r2SCAN+rVV10 gives a surface Ga atom (bonded to 4 O, and to S of the adsorbate; 1.7 Å below the adsorbate-free surface's top heavy atom) beside intact adsorbed H2S on bare amorphous InGaZnO4 (coverage 0.86 per nm²) (remark: one small patch, and a learned potential made the glass; at best metastable, as a reacted form is lower) a shortest bond length Ga-O of 1.84 Å, a longest bond length Ga-O of 2.07 Å and a bond length Ga-S (to the adsorbate) of 2.60 Å.